When the reaction O-[C4H12NSi]* + Ru(EtCp)2 → O-Ru(EtCp)* + [C4H12NSi]EtCp (Ru(EtCp)2 = bis(ethylcyclopentadienyl)ruthenium) at a full inhibitor layer of bis(dimethylamino)dimethylsilane (bound by SiMe2(NMe2)2 + H* → SiC4H12N* + C2H7N; 0.7 per nm²) on methylated amorphous SiO2 with 2.8 Si-CH3/nm² and 1.4 OH/nm² (model of SiOCH) (1.45 nm² cell) is calculated with HSE06-D3(BJ)//r2SCAN+rVV10 (remark: not checked against measurements; a higher saddle may lie on the way; from a constrained structure, not a true saddle; one patch of a glass that a learned potential made; the slab may have a lower form), the apparent barrier (transition state vs. separated reactants) is 3.34 eV and the activation barrier relative to the adsorbed state is 4.21 eV.